Simulation summary

[transition-state theory on HSE06-D3(BJ)//r2SCAN+rVV10] amorphous Si3N4 with 4.3 NH2 and 4.3 NH per nm², reaction Mo(CO)6 → Mo(CO)5* + CO at a full inhibitor layer of trichloro(propyl)silane (bound by Si(nPr)Cl3 + H* → SiC3H7Cl2* + HCl; 2.6 per nm²), 1.16 nm² cell, gas at 10 Pa (remark: not checked against measurements; its edge-sharing tetrahedra may be unusually reactive; one patch of a glass that a learned potential made; the slab has a lower form; with estimated vibrations): log10(net TOF / s⁻¹) at 150 °C, without competing reactions = -22.9, log10(net TOF / s⁻¹) at 250 °C, without competing reactions = -18.6, log10(net TOF / s⁻¹) at 350 °C, without competing reactions = -15.6
[r2SCAN on HSE06 geometries] IGZO in P2/m, no. 10, Zn-on-Ga antisite defect neighboring a N substitutional on O, Ga and Zn ordered in rows, charge +1, spin 1/2, on the O site with 2 Ga and 2 Zn at a mean 1.99 Å, about Cs symmetry, nucleus: In with 6 O at 2.11 to 2.21 Å, 2.97 Å from the atom with the most spin (remark: this charge is never the stable one; the isotropic part lacks core polarization): indium-115 isotropic HFC constant = -44.0 MHz, axial hyperfine parameter b for indium-115 (with A∥ = a + 2b) = -0.93 MHz
[HSE06 on r2SCAN geometries] amorphous In-Ga-Zn oxide (In:Ga:Zn = 2:2:1), O atom (bonded to 1 In and 2 Ga; 2.62 Å from the defect) at interstitial H (charge +1; as a hydroxyl; nearest metals Ga at 2.4 Å, Zn at 2.5 Å, Ga at 2.5 Å, Ga at 2.8 Å and In at 2.9 Å) (remark: such values missed their lab check; a learned potential made the glass; includes a lasting rearrangement of the glass): nuclear quadrupole coupling constant C_Q of ¹⁷O = 5.24 MHz
[r2SCAN molecular dynamics] dimerized Si(100) (2×1) carrying 0.8 Cl atoms/nm² on former H sites of an adlayer of one H per dimer atom, recoil ejection of SiCl from the surface, kick along the outward normal to the group SiCl as a whole, which has 3 Si-Si bonds to the surface and whose Si lies 1.94 Å below the highest atom, 1.18 nm² cell at 0 K, one trajectory after a recoil of 9.692 eV: kinetic energy of SiCl along the surface normal at t = 116.77 fs = 0.87 eV, kinetic energy of SiCl along the surface normal at t = 149.77 fs = 0.60 eV
[r2SCAN on r2SCAN+rVV10 geometries] Ru(0001)-p(2×2)-O (θ = 1/4, hcp sites), N atom (bonded to 2 C and Sn; one of 2 alike) of intact adsorbed Sn(NMe2)4, coverage 0.99 per nm² (remark: at best metastable, as a reacted form is lower; a bond of the surface opens): atoms-in-molecules (AIM) charge on N in the ground state = -1.26 e, N Bader charge (core-hole state, incl. hole charge) = -1.18 e, Bader electrons gained by the adsorbate upon core-hole creation (overestimates the charge transfer) = 0.66, spread of initial-state N 1s binding-energy shifts over like sites (maximum minus minimum) = 0.12 eV
[optB88-vdW//r2SCAN+rVV10] OH-covered Cu₂O(100) (5.6 bridging OH per nm²), a model for native Cu oxide, reaction HfCpCl3 → Hf(C5H5)Cl2* + Cl* (with one of the surface's OH pulled off it and onto the Hf, so that the unit has no bond to the surface; HfCpCl3 = trichloro(cyclopentadienyl)hafnium), 1.43 nm² cell (remark: r2SCAN+rVV10 missed its lab check on barriers; an approximate top, which may be no true saddle; includes a rearrangement of the surface): ΔE‡ (from the adsorbed state) = 0.08 eV
[transition-state theory on r2SCAN+rVV10] amorphous SiO2 with 4.1 OH per nm², (cyclopentadienyl)tris(dimethylamido)hafnium adsorbed on a full inhibitor layer of trimethoxy(phenyl)silane (bound by SiPh(OMe)3 + H* → SiC8H11O2* + CH4O; 2.1 per nm²), less one molecule per cell,, 1.45 nm² cell (remark: not checked against measurements; one patch of a glass that a learned potential made; the reference layer relaxed to a lower form; the slab has a lower form; with estimated vibrations): activation energy for molecular desorption from the Arrhenius equation at 250 °C = 0.97 eV, log10(ν_des / s⁻¹) for desorption of the intact molecule at 250 °C = 19.1, log10 of the molecular desorption rate constant in s⁻¹ at 150 °C = 7.5, log10 of the molecular desorption rate constant in s⁻¹ at 250 °C = 9.7, log10 of the molecular desorption rate constant in s⁻¹ at 350 °C = 11.2
[DFT (LDA)] Hf₀.₅Zr₀.₅O₂:Be (Pca2₁, 6.25% cation-site substitution, 3.12% of O sites vacant for charge balance), stress-free, one quasi-random Hf15Zr15Be2O62 cell, single domain, axis 1 the long one and 3 along the polarization as counted from fluorite (remark: not checked against measurements): piezoelectric modulus d33 = -0.8 pm/V, piezoelectric modulus d31 = 0.3 pm/V, piezoelectric modulus d32 = -2.1 pm/V, piezoelectric modulus d15 = 1.7 pm/V, piezoelectric modulus d24 = 12.2 pm/V, film piezoelectric modulus d33,f under substrate clamping, along c = -1.48 pm/V
[harmonic transition-state theory on optB88-vdW//rev-vdW-DF2] acac(ads) + CH₃OH(ads) → Hacac(ads) + CH₃O(ads) on Ni(111), Hacac: acetylacetone (enol), acac: acetylacetonate (remark: the same calculation in rev-vdW-DF2 missed its lab check on barriers): common logarithm of the rate constant of the forward reaction in s⁻¹ per site, at 200 °C and unit coverages = 11.6, common logarithm of the rate constant of the forward reaction in s⁻¹ per site, at 300 °C and unit coverages = 11.6, common logarithm of the rate constant of the forward reaction in s⁻¹ per site, at 400 °C and unit coverages = 11.7, log10 kb (s⁻¹ per site, unit coverages) at 300 °C = 11.3
[DFT-r2SCAN] hafnium nitride in Fm-3m, no. 225, diffusion of interstitial Li: Bader charge of Li in the lowest-energy configuration = 0.79 e, m_Li, lowest-energy state = 0.0 μ_B, ground-state relaxation volume = 7.7 Å^3, minimum Li-N distance in the ground state = 1.89 Å, minimum Li-Hf distance in the ground state = 2.21 Å
[DFT-r2SCAN] germanium in Fd-3m, no. 227, non-dissociated 60° dislocation, Burgers vector 1/2⟨110⟩, line along ⟨110⟩, glide plane (111), core structure: shuffle set, reconstructed, split or spread over 6 Å, dipole array with cores 18 Å apart (remark: not checked against measurements; the cell has little or no gap, so it may not be converged; a split core, whose energy depends on the cell; depends a little on where the elastic correction puts the line): core energy for a core radius of one Burgers vector = 0.245 eV/Å
[HSE06 on r2SCAN geometries] In-Ga-Zn oxide (amorphous, 1:4:1 metal atomic ratio), O atom (bonded to 1 In and 2 Ga; 3.47 Å from the defect) at an O vacancy holding two H (charge 0; as two H on metals; the missing O was bonded to 1 In and 2 Ga; nearest metals Ga at 2.1 Å, Ga at 2.4 Å, In at 2.5 Å, Ga at 2.9 Å and Ga at 3.3 Å) (remark: such values missed their lab check; a learned potential made the glass): nuclear quadrupole coupling constant C_Q of ¹⁷O = 3.97 MHz